First-principles data

According to MACE-MPA-0 (machine-learned potential), SnCuMn$_2$S$_4$ (space group I$\bar{4}$2m) (remark: without LO-TO splitting) has a top optical phonon of 264 cm⁻¹. According to SevenNet-l3i5 (machine-learned potential), Cs2TaBr4I2 (space group I4/mmm, #139) has a lowest optical phonon at the zone centre (negative if imaginary) of 19.32 cm⁻¹. At the r²SCAN+D3(BJ) level, C$_6$H$_2$Ga$_2$Cl$_2$O$_4$ (space group P$\bar{1}$) (-0.8% uniaxial strain along [100]) shows a theoretical band gap of 1.7 eV. At the PET-OMat-S (machine-learned potential) level, AgPd$_2$RhMg$_4$ (space group R$\bar{3}$m) shows a volume of 16 Å³ per atom. At the r²SCAN level, SnCdSTe (space group I$\bar{4}$m2) shows a volume of 26 Å³ per atom. At the r²SCAN+rVV10 level, SnSTe (space group P$\bar{6}$m2) shows a density of 5.805 g/cm³, a mean distance to the nearest neighbour of 2.843 Å, a lattice constant a of 3.653 Å, a lattice constant c of 13.78 Å and a mean distance from the Sn site to its 6 nearest neighbours of 2.843 Å. At the PBEsol level, BaSbAs (space group P2$_1$/m) shows an energy of formation of -0.8 eV per atom. According to PET-MAD-S 1.6 (machine-learned potential), NbSn2 (space group P6422) has an energy of formation of -0.1 eV per atom.